Task: estimate the DFT (r2SCAN) result for intermetallic La2Pd4AuZn3 (#115).
Answer: ⟨q_Bader⟩(La) 1.63 e, ⟨q_Bader⟩(Pd) -0.76 e, ⟨q_Bader⟩(Au) -0.67 e and ⟨q_Bader⟩(Zn) 0.15 e

Q: What does r2SCAN+rVV10 give for ordered Hg0.5Cd0.5Se (#8)?
A: The ⟨q_Bader⟩(Hg) is 0.44 e, the ⟨q_Bader⟩(Cd) is 0.81 e and the ⟨q_Bader⟩(Se) is -0.63 e.

Q: What does DFT (r2SCAN) give for intermetallic TiPt2 (#63)?
A: The ⟨q_Bader⟩(Ti) is 1.64 e and the ⟨q_Bader⟩(Pt) is -0.82 e.

Task: estimate the DFT (r2SCAN) result for iron cobalt germanide (Fe2CoGe) (#216).
Answer: ⟨q_Bader⟩(Fe) 0.18 e, ⟨q_Bader⟩(Co) -0.18 e and ⟨q_Bader⟩(Ge) -0.17 e

Q: What does DFT (r2SCAN) give for cesium potassium cadmium fluoride (Cs3KCd2F9) (#164)?
A: The ⟨q_Bader⟩(Cs) is 0.92 e, the ⟨q_Bader⟩(K) is 0.88 e, the ⟨q_Bader⟩(Cd) is 1.57 e and the ⟨q_Bader⟩(F) is -0.75 e.

Q: What does DFT (r2SCAN) give for intermetallic SrMgAgZn (#160)?
A: The ⟨q_Bader⟩(Sr) is 1.35 e, the ⟨q_Bader⟩(Mg) is 1.37 e, the ⟨q_Bader⟩(Ag) is -1.60 e and the ⟨q_Bader⟩(Zn) is -1.12 e.

Q: What does DFT (r2SCAN) give for LaBS3 (Pna21)?
A: The ⟨q_Bader⟩(La) is 1.98 e, the ⟨q_Bader⟩(B) is 1.76 e and the ⟨q_Bader⟩(S) is -1.25 e.

Q: What does DFT (r2SCAN) give for Ruddlesden–Popper K3Cd2F7 (I4/mmm)?
A: The ⟨q_Bader⟩(K) is 0.91 e, the ⟨q_Bader⟩(Cd) is 1.48 e and the ⟨q_Bader⟩(F) is -0.81 e.